According to r²SCAN+rVV10, one Zn atom on a substrate-free 1T-TiS2 single layer with an isolated S vacancy in the upper atomic plane of S (at the saddle point for penetration through the sheet) (remark: the spin state depends on the k-mesh) has a Hirshfeld magnetic moment of Zn of 0.26 μ_B and a net spin moment of 4 μ_B.